When Ti2SnN (space group P6_3/mmc) is calculated with r²SCAN, the cell length a is 3.156 angstrom and the c lattice constant is 13.41 angstrom.

We ran r²SCAN on CaGa4 (space group C2/m) and found that its cell length a is 6.146 angstrom, its lattice parameter b is 6.080 angstrom, its c lattice constant is 6.070 angstrom, its mass density is 5.340 g/cm3, its mean nearest-neighbour distance is 2.655 angstrom and its cell angle beta (conventional cell) is 119.0 degrees.

We ran r2SCAN+rVV10 on a Bi-for-vanadium substitution in Hf2TiV2S10 (space group P-3m1) (1 out of 6) and found that its cell length a is 3.524 angstrom, its c lattice constant is 28.64 angstrom, its average distance from the impurity site to the 6 nearest atoms is 2.741 angstrom and its relative change in mean atomic volume is 3.591 %.

We ran r²SCAN on an In-for-Mg substitution in geikielite (MgTiO3) (1 out of 8) and found that its cell length a is 5.083 angstrom, its c lattice constant is 13.96 angstrom, its average distance from the impurity site to the 6 nearest atoms is 2.164 angstrom and its relative change in mean atomic volume is 1.746 %.